Relaxed structures from a DFT study of As on P's site at the P core of the 30° Shockley partial in InP (F-43m)

They can include metastable forms and reference structures, such as a clean host or a free molecule. Learned potentials proposed many of the starting structures, and made any amorphous part.

The defect in the dipole's cell (AsIn288P287, charge +2), relaxed in r2SCAN:
576
Lattice="22.3452 -20.4671 0.9988 21.172 20.4671 -0.9253 0 0 16.707" pbc="T T T"
P 13.008 9.785 -0.401
P 27.513 9.777 -0.253
In 15.435 10.626 -0.278
In 29.909 10.638 -0.339
P 15.466 13.192 -0.259
P 17.896 6.387 -0.224
P 25.141 6.373 -0.188
In 20.313 7.226 -0.187
In 27.54 7.226 -0.246
P 20.285 9.781 -0.207
In 22.698 10.627 -0.201
P 22.7 13.183 -0.167
In 17.892 14.036 -0.18
In 25.106 14.033 -0.201
P 22.81 2.965 -0.099
In 17.969 3.835 -0.15
In 25.208 3.821 -0.122
P 17.962 16.598 -0.093
P 25.131 16.589 -0.119
In 20.389 17.466 -0.067
In 15.864 0.441 0.039
In 22.942 0.413 0.037
P 13.527 -0.48 0.143
In 20.703 -2.985 0.176
In 13.55 -3.035 0.293
In 27.993 -2.995 0.253
P 30.526 -7.238 0.4
P 32.97 -3.757 0.388
In 11.179 -6.566 0.482
In 32.945 -6.35 0.493
P 11.227 -4.052 0.491
P 8.743 -7.292 0.624
In 6.349 -3.01 0.735
In 35.414 -2.972 0.83
P 6.393 -0.447 0.887
In 4.061 0.469 0.991
P 42.936 -0.44 1.087
In 40.547 0.429 1.141
P 35.646 -0.419 1.233
P 4.409 3.003 1.242
In 6.861 3.838 1.313
P 6.921 6.392 1.425
In 35.961 3.921 1.501
P 35.978 6.457 1.549
P 9.984 -0.643 1.648
In 9.361 7.199 1.622
P 11.897 2.92 1.722
P 33.548 3.151 1.719
In 31.143 7.291 1.707
P 31.136 9.83 1.732
In 11.795 10.657 1.669
In 14.306 3.823 1.848
P 14.246 6.381 1.767
P 28.761 6.393 1.836
P 16.654 9.786 1.822
In 26.31 10.628 1.842
In 28.803 3.842 1.904
P 21.525 6.375 1.909
In 16.67 7.226 1.854
In 23.933 7.224 1.901
P 23.904 9.778 1.885
In 19.075 10.63 1.879
P 19.092 13.19 1.911
P 26.306 13.182 1.874
In 21.508 14.042 1.93
P 19.186 2.974 1.96
P 26.422 2.967 1.971
In 21.595 3.822 1.979
P 21.566 16.601 2.018
In 23.978 17.468 1.994
P 31.31 -0.456 2.079
P 24.179 -0.445 2.125
In 12.252 0.409 2.148
In 19.354 0.426 2.143
In 26.569 0.416 2.098
In 33.545 0.673 2.141
In 21.942 -16.616 2.24
P 16.954 -0.427 2.189
P 19.528 -17.482 2.281
P 22.007 -14.06 2.33
In 24.425 -13.209 2.341
In 21.997 -6.392 2.342
P 21.93 -3.838 2.268
In 17.105 -2.98 2.301
In 24.341 -2.997 2.281
In 17.215 -13.178 2.389
P 24.446 -10.65 2.373
P 17.206 -10.63 2.422
In 19.617 -9.787 2.373
In 26.867 -9.812 2.42
P 19.586 -7.234 2.358
P 26.858 -7.25 2.391
In 14.756 -6.401 2.446
P 14.712 -3.847 2.407
P 29.237 -3.842 2.372
In 31.66 -2.992 2.427
In 29.278 -6.408 2.469
In 9.967 -3.109 2.479
P 31.727 -10.691 2.567
In 12.378 -9.813 2.562
P 12.361 -7.268 2.605
P 34.163 -7.23 2.607
In 7.535 -6.44 2.716
In 36.599 -6.418 2.82
P 7.562 -3.89 2.773
In 7.828 0.425 2.812
P 36.659 -3.85 2.901
In 39.108 -3.019 3.002
P 2.963 -0.439 3.093
In 0.576 0.435 3.146
P 39.359 -0.464 3.219
In 36.999 0.415 3.295
P 8.138 2.926 3.38
P 37.114 2.979 3.552
In 10.596 3.721 3.749
P 10.586 6.305 3.732
In 34.78 7.283 3.657
In 32.343 4.003 3.813
P 32.351 6.519 3.798
In 13.002 7.205 3.838
P 13.007 9.781 3.777
In 29.926 10.656 3.832
In 27.55 7.242 3.928
P 27.526 9.793 3.922
In 15.432 10.628 3.901
P 15.457 13.196 3.921
P 15.53 2.969 3.974
P 30.018 2.982 3.984
In 17.955 3.817 4.032
P 17.889 6.374 3.954
P 25.152 6.378 3.987
In 20.307 7.222 3.991
P 20.287 9.78 3.969
In 22.7 10.632 3.975
P 22.715 13.192 4.008
In 17.884 14.034 4.002
In 25.124 14.051 3.975
P 22.817 2.968 4.075
In 25.213 3.825 4.053
P 17.945 16.595 4.096
P 25.189 16.612 4.055
In 20.369 17.459 4.115
P 27.735 -0.46 4.222
P 20.592 -0.437 4.218
In 15.669 0.424 4.24
In 22.983 0.419 4.208
In 30.095 0.422 4.163
P 23.129 -17.476 4.326
In 25.554 -16.614 4.336
In 18.344 -16.611 4.382
P 25.628 -14.058 4.433
In 20.807 -13.201 4.425
P 23.209 -7.242 4.439
In 18.382 -6.391 4.449
P 18.322 -3.839 4.382
P 25.565 -3.849 4.388
In 20.722 -2.989 4.352
In 27.981 -3.008 4.435
P 13.232 -0.438 4.369
P 18.395 -14.055 4.465
In 28.053 -13.213 4.504
P 28.088 -10.65 4.521
P 20.815 -10.644 4.46
In 16.007 -9.792 4.522
In 23.231 -9.799 4.458
P 15.979 -7.244 4.517
In 25.627 -6.407 4.468
In 13.481 -2.988 4.475
P 13.605 -10.649 4.617
In 30.516 -9.812 4.635
P 30.528 -7.235 4.576
P 32.983 -3.759 4.565
In 11.117 -6.362 4.668
In 32.949 -6.352 4.67
P 11.064 -3.774 4.686
P 8.736 -7.261 4.794
In 6.435 -3.005 4.902
In 35.442 -3.007 4.992
P 6.729 -0.445 4.992
In 4.286 0.425 5.13
P 42.875 -0.447 5.279
In 40.496 0.434 5.348
In 33.547 0.667 5.325
P 35.784 -0.467 5.385
P 4.445 2.979 5.407
In 6.886 3.812 5.463
P 6.932 6.375 5.585
In 35.974 3.919 5.654
P 35.981 6.456 5.732
In 9.365 7.197 5.789
In 11.795 10.658 5.845
P 11.845 2.885 5.927
P 33.57 3.129 5.858
P 14.232 6.357 5.949
In 31.138 7.299 5.907
P 31.134 9.835 5.912
In 14.277 3.792 6.036
P 28.758 6.396 6.012
In 16.658 7.213 6.029
P 16.65 9.775 5.996
In 26.308 10.623 6.018
P 19.192 2.974 6.133
P 26.418 2.967 6.149
In 28.798 3.846 6.058
P 21.527 6.375 6.083
In 23.935 7.223 6.073
P 23.903 9.776 6.06
In 19.072 10.622 6.054
P 19.095 13.183 6.085
P 26.299 13.175 6.056
In 21.511 14.04 6.102
P 31.436 -0.411 6.229
In 21.6 3.822 6.153
P 21.573 16.6 6.184
In 23.985 17.476 6.152
P 16.976 -0.437 6.286
P 24.165 -0.447 6.322
In 19.368 0.425 6.277
In 26.551 0.416 6.305
In 21.933 -16.612 6.421
P 19.517 -17.479 6.462
P 22.002 -14.056 6.508
In 24.418 -13.2 6.518
P 24.446 -10.643 6.549
P 19.584 -7.234 6.543
In 21.996 -6.393 6.524
P 14.714 -3.856 6.535
P 21.928 -3.838 6.455
P 29.254 -3.828 6.546
In 17.105 -2.988 6.458
In 24.339 -2.998 6.463
In 17.217 -13.177 6.567
P 17.206 -10.629 6.607
In 19.617 -9.787 6.555
In 26.867 -9.802 6.6
P 26.863 -7.24 6.568
In 14.762 -6.409 6.603
In 29.286 -6.397 6.645
In 31.675 -2.956 6.593
In 12.112 0.4 6.559
P 31.728 -10.693 6.74
In 12.378 -9.818 6.698
P 12.364 -7.275 6.696
P 34.162 -7.23 6.786
In 7.528 -6.454 6.902
In 9.931 -3.108 6.91
In 36.595 -6.413 7.006
P 7.531 -3.909 6.992
P 36.645 -3.843 7.101
In 39.09 -3.003 7.187
P 2.999 -0.429 7.186
In 7.683 0.442 7.215
In 0.606 0.436 7.267
P 39.279 -0.442 7.422
In 36.904 0.476 7.53
P 8.093 2.96 7.579
P 9.939 -0.632 7.72
P 37.099 3.018 7.739
In 34.768 7.297 7.833
In 10.563 3.739 7.943
P 10.576 6.318 7.91
In 32.351 3.912 7.97
P 32.363 6.455 7.968
In 12.998 7.208 8.014
P 13.007 9.783 7.952
In 29.909 10.638 8.01
P 15.559 2.974 8.146
P 17.896 6.387 8.129
In 27.541 7.227 8.107
P 20.285 9.781 8.146
P 27.513 9.777 8.099
In 15.434 10.624 8.075
P 15.465 13.191 8.094
P 30 3.002 8.155
In 17.97 3.835 8.203
In 25.208 3.821 8.232
P 25.141 6.373 8.165
In 20.313 7.226 8.166
In 22.697 10.627 8.152
P 22.7 13.183 8.187
In 17.891 14.036 8.173
In 25.106 14.034 8.153
P 25.131 16.589 8.234
In 30.183 0.467 8.288
P 22.81 2.965 8.254
P 17.961 16.598 8.26
In 20.388 17.466 8.285
P 20.541 -0.433 8.402
P 27.806 -0.443 8.384
In 15.866 0.441 8.392
In 22.942 0.413 8.391
P 23.139 -17.477 8.493
In 25.565 -16.617 8.495
In 20.704 -2.985 8.53
P 13.529 -0.48 8.491
In 18.343 -16.608 8.565
P 18.396 -14.053 8.644
P 25.632 -14.06 8.597
In 20.808 -13.2 8.604
P 20.82 -10.644 8.638
In 23.235 -9.797 8.636
P 23.216 -7.24 8.616
In 18.366 -6.386 8.629
In 25.633 -6.4 8.645
P 18.298 -3.831 8.562
P 25.578 -3.842 8.564
In 13.551 -3.034 8.646
In 27.993 -2.995 8.606
In 28.06 -13.224 8.667
P 28.09 -10.658 8.693
In 15.99 -9.786 8.7
P 15.958 -7.234 8.699
P 32.97 -3.757 8.742
P 13.578 -10.621 8.796
In 30.517 -9.816 8.81
P 30.526 -7.238 8.753
In 11.179 -6.566 8.835
In 32.945 -6.35 8.847
P 11.229 -4.052 8.845
P 8.743 -7.292 8.966
In 6.349 -3.009 9.085
In 35.414 -2.972 9.183
P 6.395 -0.446 9.207
In 4.063 0.468 9.343
P 42.935 -0.44 9.433
In 40.546 0.429 9.491
P 35.646 -0.419 9.587
P 4.409 3.002 9.596
In 6.86 3.839 9.653
P 6.921 6.393 9.773
In 35.961 3.921 9.855
P 35.977 6.457 9.904
P 9.99 -0.644 9.96
In 9.361 7.198 9.973
In 11.795 10.656 10.022
P 11.895 2.92 10.073
P 33.548 3.152 10.073
P 14.246 6.38 10.121
In 31.142 7.293 10.06
P 31.134 9.832 10.084
In 14.305 3.823 10.201
P 28.761 6.393 10.189
In 16.669 7.226 10.207
P 16.653 9.785 10.175
P 23.903 9.776 10.238
In 19.074 10.629 10.232
In 26.309 10.624 10.195
P 26.305 13.177 10.227
P 19.185 2.974 10.314
P 26.422 2.967 10.325
In 21.595 3.821 10.332
In 28.803 3.842 10.257
P 21.524 6.374 10.262
In 23.932 7.222 10.254
P 19.091 13.189 10.265
In 21.506 14.041 10.283
In 23.976 17.466 10.346
P 31.31 -0.456 10.433
P 21.563 16.6 10.371
P 16.951 -0.427 10.543
P 24.179 -0.445 10.479
In 12.252 0.409 10.494
In 19.351 0.426 10.497
In 26.57 0.416 10.451
In 33.545 0.673 10.495
P 19.529 -17.482 10.634
In 21.942 -16.616 10.592
P 21.931 -3.838 10.623
In 24.341 -2.997 10.635
P 22.007 -14.06 10.683
In 17.215 -13.178 10.743
In 24.424 -13.209 10.691
P 24.446 -10.65 10.725
In 19.616 -9.787 10.727
P 19.586 -7.234 10.712
P 26.858 -7.249 10.745
In 21.997 -6.392 10.696
P 29.237 -3.842 10.726
In 17.104 -2.979 10.655
P 17.206 -10.63 10.776
In 26.867 -9.812 10.774
In 14.754 -6.4 10.8
In 29.279 -6.408 10.822
P 14.71 -3.845 10.762
In 9.96 -3.105 10.827
In 31.66 -2.992 10.781
P 31.727 -10.692 10.92
In 12.376 -9.811 10.917
P 12.358 -7.265 10.961
P 34.163 -7.23 10.96
In 7.536 -6.453 11.062
P 7.562 -3.906 11.115
In 7.863 0.452 11.097
In 36.599 -6.418 11.173
P 36.659 -3.85 11.255
In 39.108 -3.019 11.355
P 2.953 -0.44 11.44
In 0.568 0.435 11.494
P 39.36 -0.464 11.571
In 37 0.415 11.648
P 8.142 2.942 11.721
P 37.115 2.979 11.905
In 34.78 7.284 12.011
In 10.599 3.727 12.1
P 10.588 6.31 12.085
P 13.008 9.783 12.13
In 32.343 4.005 12.167
P 32.35 6.52 12.152
In 13.004 7.208 12.192
In 29.926 10.655 12.186
P 15.527 2.968 12.327
P 30.018 2.983 12.338
P 17.887 6.372 12.307
P 25.152 6.378 12.341
In 20.305 7.219 12.344
In 27.55 7.241 12.281
P 20.283 9.777 12.322
P 27.525 9.792 12.275
In 15.432 10.629 12.255
In 22.696 10.626 12.329
P 15.457 13.196 12.275
In 25.117 14.037 12.329
P 22.817 2.968 12.429
In 17.953 3.815 12.386
In 25.212 3.824 12.407
P 22.708 13.184 12.362
In 17.884 14.034 12.356
P 25.174 16.595 12.408
In 30.095 0.422 12.516
P 17.944 16.596 12.45
In 20.368 17.46 12.469
P 27.735 -0.46 12.576
P 20.59 -0.438 12.571
In 15.661 0.424 12.593
In 22.982 0.418 12.561
P 23.127 -17.476 12.679
In 18.344 -16.612 12.735
In 25.55 -16.609 12.687
P 18.321 -3.839 12.736
P 25.566 -3.85 12.742
In 20.722 -2.989 12.706
P 13.221 -0.435 12.724
P 18.395 -14.056 12.819
P 25.627 -14.054 12.784
In 20.807 -13.202 12.778
P 20.816 -10.645 12.814
In 23.231 -9.8 12.811
P 23.209 -7.242 12.792
In 18.381 -6.391 12.803
In 25.627 -6.408 12.822
In 13.475 -2.985 12.828
In 27.981 -3.008 12.789
In 28.054 -13.215 12.856
P 28.089 -10.652 12.874
In 16.006 -9.791 12.876
P 15.978 -7.243 12.87
P 30.528 -7.235 12.93
P 32.983 -3.759 12.918
P 13.604 -10.648 12.971
In 30.517 -9.812 12.988
In 11.112 -6.355 13.022
In 32.949 -6.352 13.023
P 11.055 -3.764 13.04
P 8.734 -7.263 13.148
In 6.427 -3.067 13.253
In 35.442 -3.007 13.345
As 6.752 -0.446 13.338
In 4.246 0.442 13.485
P 42.875 -0.446 13.632
P 35.785 -0.467 13.739
In 40.496 0.433 13.701
In 33.548 0.667 13.678
P 4.435 2.991 13.762
In 6.883 3.806 13.813
P 6.932 6.371 13.938
In 35.975 3.919 14.007
P 35.981 6.456 14.085
In 9.364 7.197 14.143
P 33.57 3.129 14.211
In 11.795 10.658 14.199
P 11.842 2.886 14.282
P 14.232 6.357 14.303
In 31.138 7.3 14.262
P 16.65 9.775 14.349
P 31.133 9.837 14.268
In 14.275 3.791 14.39
In 28.798 3.847 14.411
P 21.526 6.374 14.437
P 28.758 6.397 14.366
In 16.658 7.212 14.383
In 23.934 7.221 14.427
P 23.901 9.774 14.414
In 19.071 10.622 14.408
In 26.307 10.619 14.372
P 19.094 13.182 14.438
P 26.298 13.171 14.41
P 19.191 2.974 14.486
P 26.418 2.967 14.503
In 21.599 3.821 14.506
In 21.509 14.039 14.456
P 21.572 16.599 14.538
In 23.984 17.474 14.507
P 16.971 -0.437 14.639
P 31.437 -0.411 14.583
In 19.365 0.425 14.63
P 24.165 -0.447 14.675
In 26.551 0.416 14.658
P 19.517 -17.479 14.816
In 21.932 -16.612 14.774
P 21.929 -3.839 14.809
In 17.102 -2.988 14.811
In 24.339 -2.998 14.816
P 22.002 -14.057 14.861
In 17.218 -13.177 14.92
In 24.419 -13.199 14.871
P 24.446 -10.642 14.902
In 19.617 -9.788 14.908
P 19.584 -7.234 14.896
P 26.864 -7.242 14.922
In 21.996 -6.394 14.878
P 14.71 -3.855 14.887
P 29.254 -3.828 14.9
In 31.675 -2.956 14.946
In 12.105 0.402 14.923
P 17.206 -10.629 14.96
In 26.869 -9.804 14.954
P 12.361 -7.272 15.048
In 14.759 -6.407 14.956
In 29.287 -6.398 14.999
P 31.728 -10.693 15.094
In 12.376 -9.816 15.051
P 34.162 -7.229 15.139
In 7.53 -6.466 15.263
In 9.922 -3.099 15.27
In 36.595 -6.412 15.359
P 7.531 -3.924 15.356
P 36.645 -3.842 15.454
In 39.091 -3.002 15.541
P 2.989 -0.43 15.546
In 0.599 0.436 15.626
In 7.702 0.472 15.63
P 39.281 -0.442 15.777
In 36.905 0.476 15.884
P 8.097 2.987 15.942
P 9.939 -0.631 16.113
P 37.099 3.017 16.093
In 34.768 7.297 16.186
In 10.57 3.748 16.301
In 32.351 3.912 16.323
P 10.579 6.325 16.264
P 32.363 6.455 16.321
In 13 7.211 16.368
P 15.558 2.974 16.5
P 30 3.002 16.508
In 30.183 0.466 16.641
P 27.806 -0.443 16.738
P 23.138 -17.476 16.847
P 20.54 -0.434 16.754
In 18.343 -16.608 16.919
In 25.561 -16.61 16.852
P 18.297 -3.832 16.914
P 25.578 -3.842 16.917
P 18.396 -14.053 16.998
P 25.631 -14.055 16.953
In 20.808 -13.2 16.958
In 28.063 -13.228 17.021
P 28.091 -10.661 17.048
P 20.821 -10.644 16.991
In 23.235 -9.798 16.99
P 23.217 -7.241 16.969
In 18.366 -6.387 16.981
In 25.634 -6.401 16.998
P 13.578 -10.622 17.148
In 15.99 -9.786 17.053
P 15.958 -7.234 17.051
In 30.517 -9.816 17.164
